DFT results

compound & symmetry & system & method & remark & result \\
\hline
PtAu11Zn4 & R3m & - & TM & doubtful & density of states within about 0.4 eV of the Fermi level 0.346 states/eV per atom \\
ordered Hf$_{0.6}$Zr$_{0.4}$Se$_2$ & - & neutral selenium vacancy (VSe) (site 3 of 5) in a sheet, 30-atom supercell & optB86b-vdW & doubtful & work function 4.91 eV \\